Simulation summary

Compound, Symmetry, Functional, Result
hexagonal LaSiO3F, "P-62c, #190", r²SCAN, La RMS displacement per axis at 298 K 0.077 Å; Si RMS displacement per axis at 298 K 0.068 Å; O RMS displacement per axis at 298 K 0.094 Å; F RMS displacement per axis at 298 K 0.100 Å
orthorhombic Nd2SnS5 (neodymium tin sulfide), "Pbam, #55", r²SCAN, Nd RMS displacement per axis at 298 K 0.090 Å; Sn RMS displacement per axis at 298 K 0.087 Å; S RMS displacement per axis at 298 K 0.092 Å
monoclinic Sr2FePtO6 (strontium iron platinum oxide), "P2_1/c, #14", r²SCAN+U, Sr RMS displacement per axis at 298 K 0.085 Å; Fe RMS displacement per axis at 298 K 0.065 Å; Pt RMS displacement per axis at 298 K 0.051 Å; O RMS displacement per axis at 298 K 0.092 Å
SrSn2As2, R-3m, r²SCAN+rVV10, Sr RMS displacement per axis at 298 K 0.101 Å; Sn RMS displacement per axis at 298 K 0.102 Å; As RMS displacement per axis at 298 K 0.094 Å
tongbaite (Cr3C2), -, r²SCAN, Cr RMS displacement per axis at 298 K 0.054 Å; C RMS displacement per axis at 298 K 0.066 Å
Ho2HfS5, Pnma, r²SCAN, Ho RMS displacement per axis at 298 K 0.079 Å; Hf RMS displacement per axis at 298 K 0.071 Å; S RMS displacement per axis at 298 K 0.079 Å
hexagonal Hg3AsSe4I, "P6_3mc, #186", r²SCAN+rVV10, Hg RMS displacement per axis at 298 K 0.178 Å; As RMS displacement per axis at 298 K 0.131 Å; Se RMS displacement per axis at 298 K 0.137 Å; I RMS displacement per axis at 298 K 0.143 Å
tetragonal ZrIn3 intermetallic, "I4/mmm, #139", r²SCAN, Zr RMS displacement per axis at 298 K 0.075 Å; In RMS displacement per axis at 298 K 0.092 Å
rhombohedral Sc3Ti5N8 (scandium titanium nitride), "R-3m, #166", r²SCAN, Sc RMS displacement per axis at 298 K 0.053 Å; Ti RMS displacement per axis at 298 K 0.059 Å; N RMS displacement per axis at 298 K 0.058 Å
HfV2Ga4, I4/mmm, r²SCAN, Hf RMS displacement per axis at 298 K 0.070 Å; V RMS displacement per axis at 298 K 0.063 Å; Ga RMS displacement per axis at 298 K 0.074 Å
monoclinic BaLaBS4, "P2_1/m, #11", r²SCAN, Ba RMS displacement per axis at 298 K 0.114 Å; La RMS displacement per axis at 298 K 0.102 Å; B RMS displacement per axis at 298 K 0.099 Å; S RMS displacement per axis at 298 K 0.108 Å
orthorhombic ScGe (scandium germanide), "Cmcm, #63", r²SCAN, Sc RMS displacement per axis at 298 K 0.076 Å; Ge RMS displacement per axis at 298 K 0.076 Å
rhombohedral CoTiF6 (cobalt titanium fluoride), "R-3, #148", r²SCAN+U, Co RMS displacement per axis at 298 K 0.090 Å; Ti RMS displacement per axis at 298 K 0.085 Å; F RMS displacement per axis at 298 K 0.122 Å
hexagonal SrCo6O11 (strontium cobalt oxide), "P6_3/mmc, #194", r²SCAN+U, Sr RMS displacement per axis at 298 K 0.077 Å; Co RMS displacement per axis at 298 K 0.054 Å; O RMS displacement per axis at 298 K 0.065 Å
tetragonal Ti2Ni2GaBi intermetallic, "I-42d, #122", r²SCAN, Ti RMS displacement per axis at 298 K 0.070 Å; Ni RMS displacement per axis at 298 K 0.069 Å; Ga RMS displacement per axis at 298 K 0.073 Å; Bi RMS displacement per axis at 298 K 0.065 Å
orthorhombic CuIrSiS4, "Imma, #74", r²SCAN, Cu RMS displacement per axis at 298 K 0.093 Å; Ir RMS displacement per axis at 298 K 0.054 Å; Si RMS displacement per axis at 298 K 0.070 Å; S RMS displacement per axis at 298 K 0.065 Å
Be3Al2Si6O18, P6/mcc, r²SCAN, Be RMS displacement per axis at 298 K 0.074 Å; Al RMS displacement per axis at 298 K 0.060 Å; Si RMS displacement per axis at 298 K 0.055 Å; O RMS displacement per axis at 298 K 0.079 Å
BiCo2BP2O10, P21/m, r²SCAN+U, Bi RMS displacement per axis at 298 K 0.075 Å; Co RMS displacement per axis at 298 K 0.075 Å; B RMS displacement per axis at 298 K 0.070 Å; P RMS displacement per axis at 298 K 0.063 Å; O RMS displacement per axis at 298 K 0.084 Å
monoclinic CrSbSe4, "C2/m, #12", r²SCAN+rVV10, Cr RMS displacement per axis at 298 K 0.090 Å; Sb RMS displacement per axis at 298 K 0.096 Å; Se RMS displacement per axis at 298 K 0.097 Å
trigonal LiCaVF6 (lithium calcium vanadium fluoride), "P312, #149", r²SCAN+U, Li RMS displacement per axis at 298 K 0.127 Å; Ca RMS displacement per axis at 298 K 0.092 Å; V RMS displacement per axis at 298 K 0.084 Å; F RMS displacement per axis at 298 K 0.116 Å
hexagonal NiCu intermetallic, "P6_3/mmc, #194", r²SCAN, Ni RMS displacement per axis at 298 K 0.070 Å; Cu RMS displacement per axis at 298 K 0.071 Å
tetragonal Cd3BeTe4 (cadmium beryllium telluride), "I-42m, #121", r²SCAN+rVV10, Cd RMS displacement per axis at 298 K 0.140 Å; Be RMS displacement per axis at 298 K 0.124 Å; Te RMS displacement per axis at 298 K 0.116 Å
monoclinic CaGeO3, "C2/c, #15", r²SCAN, Ca RMS displacement per axis at 298 K 0.088 Å; Ge RMS displacement per axis at 298 K 0.072 Å; O RMS displacement per axis at 298 K 0.095 Å
Ca2SnVO6, P21/c, r²SCAN+U, Ca RMS displacement per axis at 298 K 0.081 Å; Sn RMS displacement per axis at 298 K 0.054 Å; V RMS displacement per axis at 298 K 0.058 Å; O RMS displacement per axis at 298 K 0.079 Å